zincblende boron arsenide, Fe-on-B substitution, in its lowest form at each charge / hybrid DFT (HSE06) (remark: not checked against measurements) / E_f(strained) − E_f(unstrained) for q = -1 at EF = E_VBM, hydrostatic ΔV/V0 = -1.5%: 211 meV / E_f(strained) − E_f(unstrained) for q = -1 at EF = E_VBM, hydrostatic ΔV/V0 = +1.5%: -207 meV / formation energy relative to the unstrained crystal at -2% biaxial strain in the (001) plane, most stable orientation, defect charge -1, Fermi energy at the valence band edge: 259 meV / formation energy relative to the unstrained crystal at +2% biaxial strain in the (001) plane, most stable orientation, defect charge -1, Fermi energy at the valence band edge: -656 meV / change in defect formation energy at -1% strain under uniaxial stress along [110] for charge state -1, most favorable orientation, Fermi level at the VBM: 20 meV / change in defect formation energy at +1% strain under uniaxial stress along [110] for charge state -1, most favorable orientation, Fermi level at the VBM: -160 meV
disilicon dinitride oxide (Si2N2O) [Cmc21, no. 36], P-on-Si substitution next to an Al-on-Si substitution, charge -1, spin 1/2, about C1 symmetry, nucleus: Al with 1 O at 1.78 Å and 3 N at 1.82 to 1.84 Å, part of the defect, 2.9 Å from the atom with the most spin / DD-PBE0 on HSE06 geometries (remark: this charge is never the stable one) / ²⁷Al nuclear quadrupole coupling constant (NQCC): 6.13 MHz / Voronoi spin population of the atom: 0.001 electrons
silicon vacancy near the interface between SiO2 and Si0.75Ge0.25(110) strained to the Si lattice, 6.5 Å into the Si0.75Ge0.25 from interface 2, at a site bonded to 2 Ge + 2 Si / TASK (remark: one site in one model; one charge is only metastable; a nearby site is lower; a lower state of another sort isn't counted; the same calculation in HSE06 missed its lab check) / ε(-1/-2) − E_VBM, Si0.75Ge0.25: 0.88 eV
second transition state in the aqueous cleavage of the Ti-N bond of Ti(OOH)(OH)2-NHTi(OH)3 (a cluster model of titanium nitride in peroxide) by HF with H3O⁺, 3 further explicit waters, etchant at 1 mol/L, its parts already together, a path on which the metal first binds the new group; at this point: Ti-N breaks / ωB97M-V/SMD//B3LYP-D4 / WBI(Ti–N_leaving): 0.07 / intrinsic atomic orbital (IAO) charge on the Ti center: 1.54 e / IAO atomic charge on the departing N atom: -0.84 e
hydroxylated α-Al2O3(0001), with 15.3 bridging OH per nm², reaction O-H* + SnMe(NMe2)3 → O-SnMe(NMe2)2* + HNMe2 (first ligand exchange), 1.37 nm² cell / transition-state theory on rev-vdW-DF2//r2SCAN+rVV10 (remark: r2SCAN+rVV10 missed its lab check on barriers) / log10 k for the surface reaction of the adsorbed reactant (k in s⁻¹, 100 °C): 4.8 / log10 k for the surface reaction of the adsorbed reactant (k in s⁻¹, 200 °C): 6.5 / log10 k for the surface reaction of the adsorbed reactant (k in s⁻¹, 300 °C): 7.7 / log10 k for the surface reaction of the adsorbed reactant (k in s⁻¹, 400 °C): 8.4
a-InGaO (In:Ga = 2:1), O atom (bonded to 1 In and 2 Ga at 1.85 to 2.08 Å), defect-free, quenched sample 5 / r2SCAN with semicore states (remark: such values missed their lab check; a learned potential made the glass) / C_Q (e²qQ/h) of ¹⁷O: 4.41 MHz
zero-bias MIM junction of FE ZrO2(001) (Pca2_1) with Mo(110) on both sides, 8 cation planes thick, bcc Mo strained to fit the film, abrupt single-domain model, polarization counted from cubic fluorite, with 1 O removed for each outermost cation at its top interface, polarized toward the top interface / TASK on r2SCAN+rVV10 geometries (remark: the same calculation in HSE06 missed its lab check) / electron barrier height for polarization directed away from the interface: 1.55 eV / n-type Schottky barrier with polarisation pointing towards the interface: 0.53 eV / p-type Schottky barrier with polarisation pointing away from the interface: 3.57 eV / hole barrier Φh at the interface with positive bound polarization charge: 4.60 eV
amorphous In-Ga-Zn-O (In:Ga:Zn = 5:1:3), metal with a share of the trapped electrons at interstitial H (charge -1; with two electrons trapped on metals) / HSE06 ΔSCF on r2SCAN geometries (remark: not checked against measurements; a learned potential made the glass; most sites may ionize in a larger cell; most sites include a lasting rearrangement of the glass; most sites are probably less stable than at charge +1) / Zn 2p XPS BE shift variability between sites where the probed atom is Zn (1 SD, n = 7): 0.11 eV
2H-MoSe2 (space group P63/mmc) with Mn replacing 4.17% of the Mo atoms (6.7×10²⁰ cm⁻³), bulk layered crystal, periodic array of neutral dopants, at the undoped r2SCAN+rVV10 lattice, site symmetry mm2 / r2SCAN+rVV10 (remark: not checked against measurements; another form is close in energy, and other methods may prefer it) / mean radius R1 of the first coordination shell of Mn: 2.453 Å / shortest bond length around Mn: 2.431 Å / maximum nearest-neighbour distance of Mn: 2.464 Å / distance of Mn from the ideal lattice position: 0.13 Å / net magnetisation per impurity atom: 1 Bohr magnetons / avg. NN bond length of the replaced host atom (undoped): 2.530 Å
an extra Y atom in amorphous Pd80Si20, relaxed from the largest voids, mean over sites / DFT (r2SCAN) (remark: this method missed its lab check; a learned potential made the glass; single hops understate the barrier to diffusion) / lowest barrier for a single hop: 0.93 eV
TiAlN2 [I41/amd], Ta on Ti's site, an ordered alloy / DFT (r2SCAN) / Bader charge on Ta: 2.15 e / local magnetic moment on Ta: 0 Bohr magnetons / relaxation volume: 3.1 Å3 / minimum Ta-N distance: 2.10 Å
uncoated NiAl(110) substrate, ordered monolayer of the amine C18H39N (R-NH2 → RNH2*, R = octadecyl), 3.46 molecules per nm², 2 per cell / rev-vdW-DF2 (remark: this kind of calculation missed its lab check; such changes were mostly too negative) / ΔWF upon coating: -2.47 eV
single hydrogen atom at an oxygen vacancy site in amorphous In-Ga-Mg oxide, cation ratio In:Ga:Mg = 1:1:1 / HSE06 (relaxed in HSE06) (remark: a learned potential made the glass; not checked against measurements) / standard deviation of the per-H reaction energy for H uptake by the vacancy from H2 gas across sites, charge state 0 when empty, +1 when filled, EF at the conduction band minimum: 0.45 eV / standard deviation of the per-H reaction energy for H uptake by the vacancy from H2 gas across sites, charge state +2 when empty, +1 when filled, EF at the conduction band minimum: 0.46 eV
OH-terminated amorphous SiO2 (4.1 OH nm⁻²), band of the rock of CH2 bonded to C and N (mixed with the rock of CH3 bonded to C; one mode per cell) at the reacting site before the step (O)2Hf(NEtMe)2* + H2O → (O)2Hf(NEtMe)(OH)* + HNEtMe (earlier: Hf(NEtMe)4 binds at O-H and loses NEtMe as HNEtMe, then the grafted group loses NEtMe as HNEtMe to another O-H), 1.5 nm² cell / r2SCAN+rVV10 (remark: not checked against measurements; one small patch, and a learned potential made the glass) / IR intensity per cell with the field normal to the surface: 0.3 km/mol
dissociation of adsorbed HCOOH into adsorbed COOH and H on Rh(111) at an EtCp precoverage of 1.9 nm⁻², 1.57 nm² cell / rev-vdW-DF2 (remark: this method missed its lab check on clean surfaces' barriers; the clean surface's cell may differ in width; the clean surface's value is doubtful) / transition-state energy relative to that on the clean surface, both referenced to the gas phase: 0.09 eV
wurtzite GaN [P63mc], As on N's site next to Fe on Ga's site, charge 0, spin 5/2, about C3v symmetry, nucleus: Fe with 3 N at 1.95 Å and 1 As at 2.30 Å, part of the defect and with the most spin / hybrid DFT (HSE06) (remark: transition-metal guests' couplings missed their lab check; the orbital term is left out, and may be large) / ⁵⁷Fe hyperfine principal value of smallest magnitude: -12.5 MHz / ⁵⁷Fe hyperfine principal value of intermediate magnitude: -12.5 MHz / principal ⁵⁷Fe hyperfine coupling constant of largest magnitude: -14.3 MHz / core spin-polarisation part of the isotropic HFCC a_iso of ⁵⁷Fe: -26.1 MHz
clean Pd(111), ordered monolayer of the phosphonic acid C8H19O3P (R-PO(OH)2 → RPO3H* + ½ H2, R = octyl) / BEEF-vdW on rev-vdW-DF2 geometries (remark: not checked against measurements; r2SCAN+rVV10's magnetism here may be an artefact; a small difference, which magnifies errors) / ΔE_rxn per additional molecule for a coverage change from 4.36 to 5.09 nm⁻² (exothermic if negative): 1.4 eV
silicon (Si), substitutional Te dopant, neutral / HSE06 (partly with r2SCAN force constants) + T-matrix and Boltzmann transport (remark: the same calculation in r2SCAN missed its lab check; rough, as its electronic state depends on the k-points; the force constants are rough) / phononic thermal conductivity at 300 K with 1 × 10¹⁷ defects per cubic centimeter: 172 W/(m K) / lattice thermal conductivity (LTC) with 1 × 10^18 defects/cm^3 at T = 300 K: 162 W/(m K) / lattice heat conductivity for 1 × 10¹⁹ defects per cubic centimeter at 300 K: 125 W/(m K) / kph (300 K, defect conc. 1e20 cm⁻³): 59.6 W/(m K)
reaction Ru(C6H6)(chd)* → Ru(cyclo[CH2CHCHCHCHCH])(C6H6)* + H* on Ru(10-15) precovered with 5.9 NH per nm², 1.69 nm² cell, chd: 1,3-cyclohexadiene / rev-vdW-DF2 (remark: the barrier may be far too high, as the path may not begin at the reactant's lowest pose; the layer rearranges into a higher form than its reference, and a lower one may exist; the search may have missed a lower arrangement of the layer; DFT didn't follow the whole path) / transition-state C–H bond length for the bond being broken: 1.11 Å / magnitude of the imaginary frequency at the transition state in the rigid-slab approximation: 91 cm^-1 / q_ads(TS), net Bader charge: -0.57 e / zero-point energy correction to the forward activation energy: -0.07 eV
α-quartz germania, Ge-site vacancy next to a P-on-Ge substitution, in its lowest form at each charge / DFT (r2SCAN) (remark: depends on the cell's size; not checked against measurements) / algebraically smallest eigenvalue of Pij, the elastic dipole tensor, in the -1 charge state with EF at the valence-band edge (positive if the crystal expands): -20.4 eV / intermediate principal value of the elastic dipole tensor (positive = expansive) for charge state -1, Fermi level at the VBM: -6.2 eV / highest elastic dipole principal value for the defect with charge -1, Fermi level at the top of the valence band (expansion positive): 1.2 eV
an O vacancy near the interface of Hf0.5Zr0.5O2/SiO2 on Si(001), 0.1 Å into the amorphous Hf0.5Zr0.5O2 from interface 2, the first interface of SiO2 with Hf0.5Zr0.5O2 / TASK (remark: one site in one model; one charge is only metastable; the glass itself may hold the carrier; the defect moves or rebonds away from this site; includes a wider rearrangement of the stack; a lower structure may be missing; the same calculation in HSE06 missed its lab check) / Et − Ev (+2/+1), Si: 1.06 eV / Et − Ev (+2/0), Si: 1.28 eV
a-GaZnO (Ga:Zn = 1:5), Zn atom (bonded to 4 O; 3.93 Å from the defect) at interstitial H (charge -1; as a hydroxyl; nearest metals Zn at 2.4 Å, Zn at 2.5 Å, Zn at 2.5 Å, Zn at 2.6 Å and Ga at 2.8 Å) / LAK on r2SCAN geometries (remark: such values missed their lab check; a learned potential made the glass; metals trap two of the electrons, and in HSE06 such forms are almost never as stable as charge +1; includes a lasting rearrangement of the glass) / ⁶⁷Zn quadrupole coupling constant (C_Q): -13.8 MHz
tungsten disilicide (WSi2) [I4/mmm, no. 139], calcium impurity atoms dissolved, rich limits set by the pure elements or spontaneous vacancies, ignoring other compounds / optB86b-vdW on r2SCAN geometries (remark: the same calculation in r2SCAN missed its lab check; may not be converged with the cell's size; this route is in doubt) / equilibrium activation energy Q for diffusion via Si vacancies in the W-rich limit, measured from its lowest-energy site: 1.98 eV / equilibrium Ea for Si-vacancy-assisted diffusion from the ground-state site, Si-rich: 3.37 eV
cadmium telluride (CdTe), F in an interstitial position / hybrid DFT (HSE06) / shortest F–Te bond length, q = +1: 2.09 Å
WF6 adsorbed on a fluorinated hexagonal La2O3(0001) surface carrying 15.0 F atoms per nm², coverage 0.83 per nm², intact / RPBE-D3//r2SCAN+rVV10 (remark: not checked against measurements; one of several forms of this termination; the surface is metastable, as it has a lower form) / electronic adsorption energy ΔE_ads, exothermic negative: 0.19 eV
the reaction IrH(PF3)4* → IrH(PF3)3* + PF3* on Ir(111) precovered with 5.6 CO per nm², 1.61 nm² cell / harmonic transition-state theory on rev-vdW-DF2 (remark: this method missed its lab check on clean surfaces' barriers; an adsorbed state may be short-lived; no saddle was found on the path) / log10 of the forward rate constant in s⁻¹ at 200 °C: 4.0 / log10 of the forward rate constant in s⁻¹ at 300 °C: 5.6 / log10 of the forward rate constant in s⁻¹ at 400 °C: 6.7
diamond(111), with one H on each top C atom, after adsorbing 18.3 O per nm², 0.88 nm² cell / HSE06//r2SCAN+rVV10 (remark: r2SCAN+rVV10 missed its lab check on level shifts) / valence band maximum of the slab's upper half relative to vacuum: -5.62 eV
Si3H8(ads) → SiH3SiH2SiH2(ads) + H(ads) on acac-precovered (2.6 nm⁻²) Co/Si-terminated CoSi(100), 1.56 nm² cell, acac: acetylacetonate / RPBE//rev-vdW-DF2 (remark: an adsorbate has partly split; it may split as it lands; the top lies below the separated reactants or products) / activation energy (Ea) relative to the adsorbed reactant state: 0.04 eV
a bilayer of HfSSe (S-Hf-Se from the bottom) on SnS2 in AbC BcA stacking, sites lettered from the bottom, anions in capitals, strained to a common lattice / rev-vdW-DF2 (remark: not checked against measurements) / valence band maximum with respect to the top-surface vacuum level: -5.915 eV / CBM energy referenced to the top-surface vacuum level: -5.470 eV
a-GaZnO (Ga:Zn = 2:1), O atom (bonded to 2 Ga and 1 Zn; to 2 Ga without the defect; 3.54 Å from the defect) at an O vacancy (charge +2; the missing O was bonded to 2 Ga and 1 Zn; nearest metals Ga at 1.9 Å, Ga at 2.2 Å, Zn at 2.5 Å, Ga at 3.4 Å and Ga at 3.5 Å) / HSE06 on r2SCAN geometries (remark: such values missed their lab check; a learned potential made the glass) / C_Q (e²qQ/h) of ¹⁷O: 5.83 MHz
perovskite SrZrO3 with 2 Ta for Zr and 1 Sr vacancy in 8 formula units, lowest arrangement found, stress-free, space group P1 / r2SCAN+rVV10 (remark: not checked against measurements) / O contribution to the valence band maximum: 0.97 / Zr contribution to the conduction band minimum: 0.50 / Ta contribution to the conduction band minimum: 0.36 / O contribution to the conduction band minimum: 0.07 / Sr contribution to the conduction band minimum: 0.07
molybdenum mononitride (MoN) [Pnma, no. 62], Rh-on-Mo substitution / RPBE on r2SCAN geometries (remark: not checked against measurements; the perfect host can distort, which makes this less sure) / dissolution energy of Rh with elemental bulk Rh and Mo as reference states: 2.24 eV